Calculated properties

Task: estimate the DFT-HSE06 result for the (110) face of Cu$_{2}$LaF$_{6}$ (space group C2/m) (7.4 Å film).
Answer: electron affinity 4.59 eV

Q: What does DFT-r2SCAN give for a (010) slab of In$_{3}$ZrHf$_{2}$ (about 13 Å thick ({110} on the underlying tetragonal axes), with Cd for the outermost In)?
A: The work function is 3.98 eV.

Task: estimate the DFT-r2SCAN result for the (11-20) surface of CoNi3Cu2 (space group P3m1) (4.9 Å film).
Answer: density of states within about 0.2 eV of the Fermi level 0.759 states/eV per atom, spin polarisation near the Fermi level -58.85 % and largest spin moment on one atom 2.108 μB

Task: estimate the DFT-r2SCAN result for a neutral magnesium self-interstitial in AlCuPdY$_{3}$Mg$_{3}$ (space group P3) (27-atom cell, from the pure elements).
Answer: defect formation energy 1.46 eV

Q: What does DFT-PBEsol give for the neutral potassium vacancy in IrK$_{2}$Br$_{6}$ (space group C2/m) (36-atom cell)?
A: The density of states within about 0.4 eV of the Fermi level is 0.743 states/eV per atom, the spin polarisation near the Fermi level is -20.79 % and the largest spin moment on one atom is 0.529 μB.

Task: estimate the DFT-r2SCAN result for substitutional silver on the magnesium site in zinc-blende MgTe (1 in 27).
Answer: lattice constant a 6.463 Å, mean distance from the doped site to its 4 nearest neighbours 2.803 Å and change in volume per atom -0.107 %

Task: estimate the DFT-HSE06 result for the (100) surface of Hf6MoAl (space group I4/mmm) (4.5 Å film).
Answer: density of states within about 0.2 eV of the Fermi level 0.749 states/eV per atom

Q: What does DFT-PBEsol give for W2NiP3 (space group C2/m)?
A: The volume is 13.7 Å³ per atom.

Q: What does DFT-r2SCAN give for the (110) face of Bi$_{3}$LiO$_{4}$At$_{2}$ (space group Amm2) (7.9 Å film)?
A: The electron affinity is 3.15 eV.

Task: estimate the DFT-r2SCAN result for neutral zinc on the zirconium site in Zn$_{4}$ZrHf (space group F$\bar{4}$3m) (24-atom cell).
Answer: mean outward shift of the defect site's first shell of neighbours 0.002 Å and largest shift of a host atom 0.123 Å

Q: What does DFT-r2SCAN give for the (11$\bar{2}$0) face of Hg$_{2}$La (space group P6/mmm) (10.0 Å film)?
A: The mean distance to the nearest neighbour is 3.072 Å, the distance between the film's outermost nuclei is 8.033 Å and the shortest distance between two atoms is 2.849 Å.

Task: estimate the HISS result for the (11$\bar{2}$0) face of Ga$_{2}$BP$_{3}$ (space group P3m1) (5.4 Å film).
Answer: ionization potential 5.84 eV

Task: estimate the DFT-r2SCAN result for a (10$\bar{1}$1) slab of VB$_{2}$ (about 8 Å thick, with Hf for the outermost V).
Answer: density of states within about 0.2 eV of the Fermi level 0.305 states/eV per atom

Q: What does r²SCAN+rVV10 give for the (100) face of CrCoAs$_{2}$ (space group Pmn2$_{1}$) (5.2 Å film) (remark: doubtful: it includes the strain energy of another functional's geometry)?
A: The surface energy is 1.60 J/m².

Task: estimate the MGGAC result for substitutional hydrogen on the oxygen site (site 1 of 2) in Mg$_{2}$SiO$_{4}$ (space group P$\bar{3}$m1) (1 in 24).
Answer: net spin moment of the cell 1.011 μB and largest spin moment on one atom 0.305 μB

Task: estimate the vdW-DF-cx result for the neutral indium vacancy in InHS (space group P$\bar{1}$) (24-atom cell, from the pure elements) (remark: doubtful: it includes the strain energy of another functional's geometry).
Answer: defect formation energy 2.53 eV

Task: estimate the DFT-PBEsol result for the (100) face of TiZrGeSi$_{3}$ (space group C2) (6.5 Å film).
Answer: density of states within about 0.2 eV of the Fermi level 0.601 states/eV per atom

Task: estimate the DFT-r2SCAN result for InZnNiPd (space group F$\bar{4}$3m).
Answer: energy of formation -0.32 eV per atom

Task: estimate the DFT-HSE06 result for substitutional chlorine on the sulfur site (site 3 of 3) in Zn$_{6}$S$_{5}$Te (space group R3) (1 in 20).
Answer: computed widest gap near the Fermi level 2.681 eV and computed gap between filled and empty levels 0.000 eV

Q: What does DFT (LDA) give for neutral sulfur on the selenium site in Sc$_{4}$SeS$_{3}$ (space group Cmmm) (32-atom cell)?
A: The density of states within about 0.4 eV of the Fermi level is 0.515 states/eV per atom.

Q: What does DFT-HSE06 give for the neutral cadmium vacancy (next to 3 S and 1 Te) in Cd$_{2}$Pb$_{2}$S$_{3}$Te (space group Pm) (32-atom cell)?
A: The computed widest gap near the Fermi level is 1.633 eV and the computed gap between filled and empty levels is 0.000 eV.

Task: estimate the DFT-HSE06 result for TaZrHfSi$_{6}$ (space group P2).
Answer: density of states within about 0.4 eV of the Fermi level 0.218 states/eV per atom

Task: estimate the PET-OMat-S (machine-learned potential) result for Si substituting for Al (site 4 of 4) in Al3P2As (space group P-4m2) (1 in 24).
Answer: substitution energy 1.08 eV

Q: What does r²SCAN+SOC give for a neutral interstitial hydrogen atom in RhIr$_{3}$La$_{2}$Ge$_{4}$ (space group P$\bar{4}$m2) (30-atom cell)?
A: The density of states within about 0.4 eV of the Fermi level is 0.488 states/eV per atom.

Q: What does DFT-r2SCAN give for substitutional tungsten on the vanadium site (site 1 of 2) in Mo$_{5}$V$_{3}$ (space group P4/mmm) (1 in 12)?
A: The lattice constant a is 3.092 Å, the lattice constant c is 12.34 Å, the mean distance from the doped site to its 8 nearest neighbours is 2.691 Å and the change in volume per atom is 0.684 %.

Task: estimate the vdW-DF3-opt1 result for a neutral mercury self-interstitial in Zn$_{2}$HgSeTe$_{2}$ (space group P1) (24-atom cell, from the pure elements) (remark: doubtful: it includes the strain energy of another functional's geometry).
Answer: defect formation energy 1.65 eV

Task: estimate the MACE-MPA-0 (machine-learned potential) result for the (110) face of B2 GaRh (space group Pm$\bar{3}$m) (8.5 Å film).
Answer: surface energy 1.17 J/m²

Task: estimate the BLYP result for the (110) surface of TiW2Mn (space group F-43m) (6.5 Å film).
Answer: computed band gap 0.00 eV

Task: estimate the OFR2 result for a neutral V interstitial in Ta2NbVO10 (space group Amm2) (28-atom cell, from the pure elements) (remark: doubtful: it includes the strain energy of another functional's geometry).
Answer: defect formation energy -1.24 eV

Task: estimate the DFT-PBEsol result for Mo$_{3}$Nb$_{2}$Ta (space group Cmmm).
Answer: energy of formation -0.09 eV per atom

Q: What does r²SCAN+rVV10 give for the (10-10) surface of ZrNiAuAl (space group P-3m1) (14.7 Å film)?
A: The surface energy is 2.42 J/m².

Task: estimate the vdW-DF3-opt2 result for CaAgZnSi2 (space group I-4m2).
Answer: density of states within about 0.4 eV of the Fermi level 0.204 states/eV per atom